Simulation summary

crystal; system; method; remark; result
splitting of surface-bound SiCl₂N(C(CH₃)(NCH(CH₃)₂))(CH(CH₃)₂) into surface-bound SiCl₂ and N,N'-diisopropylacetamidinate fragments on the Si-terminated (111) face of NiSi₂; iPr-amd: N,N'-diisopropylacetamidinate; RPBE//rev-vdW-DF2; not checked against measurements; ΔE_r (each adsorbed species calculated separately) -0.33 eV
amorphous In-Zn-O with In:Zn = 1:1; "Zn atom (bonded to 4 O; 2.23 Å from the defect) at an O vacancy (charge +2; the missing O was bonded to 1 In and 3 Zn; nearest metals Zn at 1.9 Å, In at 2.1 Å, Zn at 2.2 Å, Zn at 3.1 Å and Zn at 3.2 Å)"; DFT-r2SCAN; "not checked against measurements; a learned potential made the glass; without the cell's charged background, about 0.2 eV higher per unit of positive charge; with the core hole its sign may differ"; "Zn 1s XPS binding energy shift (initial-state approximation) referenced to the mean of all Zn sites in the defect-free film 0.59 eV; initial-state zinc 1s core-electron binding energy minus that of the same atom without the defect 0.70 eV"
second transition state in the aqueous cleavage of the Mo-O bond of MoO2(OH)-OMoO2OH (a cluster model of MoO3) by HF2⁻ with NH4⁺; "3 further explicit waters, etchant at 1 mol/L, its parts already together, a path on which the metal first binds the new group; at this point: Mo-O breaks and 2 H transfers"; ωB97M-V/SMD//B3LYP-D4; -; "WBI(Mo–O_leaving) 0.08; IAO charge on the central Mo atom 1.92 e; IAO charge on the leaving O -0.79 e"
the aqueous cleavage of the Si-H bond of Si(OSiH3)2(SiH3)-H (a cluster model of silicon's native oxide) by HF2⁻; 3 further explicit waters, etchant at 1 mol/L, associative path; ωB97M-V/C-PCM//B3LYP-D4; "this method missed its lab check; the change with temperature is unreliable; a lower path may exist"; lg(k/s⁻¹) per bond from Eyring theory at 80 °C and c(etchant) = 1 mol/L -4.0
gaseous InCl3(py); py: pyridine; PBE0-D3(BJ); -; "electric dipole moment 8.59 D; HOMO energy level -8.45 eV; calculated H-L gap 5.97 eV; zero point energy 248.4 kJ mol⁻¹; standard entropy S° at 298 K 466 J/(mol K); strongest IR band position (harmonic) 367 cm^-1"
[Ru(NH₂OH)₂(H₂O)₄]²⁺ complex in water; "octahedral, singlet, ligand bound by 2 amine N, protonated at O on N ×2; ligand, in any protonation state: hydroxylamine"; ωB97M-V/SMD//B3LYP-D4 with 12 explicit outer waters; -; total IAO charge on the outer water molecules 0.40 e
amorphous InGaZnO4 of low density (5.53 g/cm³); "Ga atom (bonded to 4 O; 2.70 Å from the defect) at interstitial H (charge -1; as a hydroxyl; nearest metals Zn at 2.5 Å, Zn at 2.5 Å, In at 2.6 Å, Ga at 2.7 Å and Ga at 2.9 Å)"; HSE06 on r2SCAN geometries; "such values missed their lab check; a learned potential made the glass; metals trap two of the electrons, and in HSE06 such forms are almost never as stable as charge +1"; ⁷¹Ga NMR quadrupolar coupling parameter C_Q -10.4 MHz
gas-phase oxidative addition IrCp(CO) + HCl → IrHCpCl(CO); -; PBE0-D3(BJ)//ωB97X-D3(BJ); "the same calculation in ωB97M-V missed its lab check on activation energies; strong spin-orbit coupling is left out"; activation enthalpy at 298 K relative to the separated reactants on the triplet surface 7.3 kJ mol⁻¹